Calculated properties

Task: estimate the DFT (r2SCAN) result for a Ga atom (bonded to 4 O; to 5 O without the defect; 2.49 Å from the defect) at an O vacancy (charge 0; the missing O was bonded to 1 In, 2 Ga and 1 Zn; nearest metals Ga at 1.6 Å, In at 1.7 Å, Ga at 2.5 Å, Zn at 2.6 Å and In at 3.8 Å) in In-Ga-Zn oxide (amorphous, 1:2:1 metal atomic ratio) (remark: such values missed their lab check; a learned potential made the glass).
Answer: ⁷¹Ga NMR quadrupolar coupling parameter C_Q -23.1 MHz and asymmetry η<sub>Q</sub> of the quadrupole coupling tensor 0.33

Q: What does LAK on r2SCAN geometries give for a Ga atom (bonded to 4 O; 2.69 Å from the defect) at interstitial H (charge +1; as a hydroxyl; nearest metals In at 2.6 Å, Ga at 2.7 Å, Zn at 2.7 Å, Zn at 2.8 Å and Ga at 3.0 Å) in amorphous InGaZnO<sub>4</sub> (remark: such values missed their lab check; a learned potential made the glass)?
A: The ⁷¹Ga NMR quadrupolar coupling parameter C_Q is 8.7 MHz.

Q: What does HSE06 on r2SCAN geometries give for a Ga atom (bonded to 4 O; 3.38 Å from the defect) at interstitial H (charge -1; as H on metal; nearest metals In at 1.7 Å, In at 2.1 Å, In at 3.1 Å, Ga at 3.2 Å and Ga at 3.4 Å) in In-Ga-Zn oxide (amorphous, 4:1:1 metal atomic ratio) (remark: such values missed their lab check; a learned potential made the glass; usually not the lowest form at this charge)?
A: The ⁷¹Ga NMR quadrupolar coupling parameter C_Q is 15.6 MHz.

Task: estimate the HSE06 on r2SCAN geometries result for a Ga atom (bonded to 5 O; 3.27 Å from the defect) at an O vacancy (charge 0; the missing O was bonded to 3 Ga; nearest metals Ga at 1.5 Å, Ga at 1.7 Å, Ga at 2.7 Å, Zn at 3.1 Å and Zn at 3.2 Å) in a-Ga-Zn-O (cation ratio Ga:Zn = 1:1) (remark: such values missed their lab check; a learned potential made the glass).
Answer: ⁷¹Ga NMR quadrupolar coupling parameter C_Q -20.2 MHz

Q: What does HSE06 on r2SCAN geometries give for a Ga atom (bonded to 4 O; 2.78 Å from the defect) at an O vacancy holding two H (charge +2; as one H on metal and a hydroxyl; the missing O was bonded to 3 Ga; nearest metals Ga at 1.8 Å, Ga at 1.9 Å, Ga at 2.2 Å, Ga at 2.8 Å and Ga at 2.9 Å) in amorphous Ga<sub>2</sub>O<sub>3</sub> (remark: such values missed their lab check; a learned potential made the glass)?
A: The ⁷¹Ga NMR quadrupolar coupling parameter C_Q is 19.0 MHz.

Q: What does DFT (r2SCAN) give for a Ga atom (bonded to 4 O and 1 H; to 5 O without the defect; 2.09 Å from the defect) at an O vacancy holding one H (charge +1; as H on metal; the missing O was bonded to 3 Ga; nearest metals Ga at 1.8 Å, Ga at 2.2 Å, Ga at 2.3 Å, Ga at 2.8 Å and Ga at 3.4 Å) in a-In-Ga-O (cation ratio In:Ga = 1:5) (remark: such values missed their lab check; a learned potential made the glass)?
A: The ⁷¹Ga NMR quadrupolar coupling parameter C_Q is -22.4 MHz and the asymmetry η<sub>Q</sub> of the quadrupole coupling tensor is 0.73.

Q: What does r2SCAN with semicore states give for a Ga atom (bonded to 4 O at 1.83 to 1.96 Å) (the lower in coupling of 2 such) in a-In-Ga-O (cation ratio In:Ga = 1:2) (defect-free, melt-quenched sample 2) (remark: such values missed their lab check; a learned potential made the glass)?
A: The ⁷¹Ga NMR quadrupolar coupling parameter C_Q is 22.1 MHz.

Q: What does HSE06 on r2SCAN geometries give for a Ga atom (bonded to 5 O at 1.91 to 2.07 Å) in amorphous In-Ga-Zn oxide (In:Ga:Zn = 2:1:1) (defect-free, quenched sample 1) (remark: such values missed their lab check; a learned potential made the glass)?
A: The ⁷¹Ga NMR quadrupolar coupling parameter C_Q is 13.9 MHz.

Task: estimate the r2SCAN with semicore states result for a Ga atom (bonded to 4 O at 1.83 to 1.91 Å) in In-Ga-Zn oxide (amorphous, 1:3:2 metal atomic ratio) (defect-free, melt-quenched sample 2) (remark: such values missed their lab check; a learned potential made the glass).
Answer: ⁷¹Ga NMR quadrupolar coupling parameter C_Q -15.9 MHz

Task: estimate the DFT (r2SCAN) result for a Ga atom (with a share of the trapped electrons; neighbours O at 1.97, 1.97 and 1.98 Å; H at 1.88 Å; nearest metal Zn at 2.37 Å; 1.82 Å from the defect) at an O vacancy holding one H (charge -1; as H on metal; the missing O was bonded to 2 Ga and 1 Zn; nearest metals Ga at 1.8 Å, Zn at 2.0 Å, Ga at 2.4 Å, Zn at 2.5 Å and Zn at 3.1 Å) in In-Ga-Zn oxide (amorphous, 1:3:6 metal atomic ratio) (remark: such values missed their lab check; a learned potential made the glass; it may ionize in a larger cell; metals trap two of the electrons, and in HSE06 such forms are almost never as stable as charge +1).
Answer: ⁷¹Ga NMR quadrupolar coupling parameter C_Q -19.0 MHz and asymmetry η<sub>Q</sub> of the quadrupole coupling tensor 0.19

Task: estimate the LAK on r2SCAN geometries result for a Ga atom (neighbours O at 1.88, 1.89, 1.92 and 2.00 Å; H at 1.70 Å; nearest metal Zn at 3.02 Å; 1.7 Å from the defect) at an O vacancy holding one H (charge -1; as H on metal; the missing O was bonded to 2 In and 2 Ga; nearest metals In at 2.0 Å, In at 2.3 Å, Ga at 2.3 Å, Ga at 2.3 Å and In at 2.9 Å) in In-Ga-Zn oxide (amorphous, 3:2:1 metal atomic ratio) (remark: such values missed their lab check; a learned potential made the glass; it may ionize in a larger cell; metals trap two of the electrons, and in HSE06 such forms are almost never as stable as charge +1).
Answer: ⁷¹Ga NMR quadrupolar coupling parameter C_Q 18.0 MHz and asymmetry η<sub>Q</sub> of the quadrupole coupling tensor 0.34

Q: What does LAK on r2SCAN geometries give for a Ga atom (bonded to 5 O; 3.78 Å from the defect) at interstitial H (charge -1; as H on metal; nearest metals Ga at 1.5 Å, Ga at 1.8 Å, Ga at 3.0 Å, Ga at 3.1 Å and Ga at 3.2 Å) in a-Ga-Zn-O (cation ratio Ga:Zn = 5:1) (remark: such values missed their lab check; a learned potential made the glass; usually not the lowest form at this charge)?
A: The ⁷¹Ga NMR quadrupolar coupling parameter C_Q is 8.5 MHz.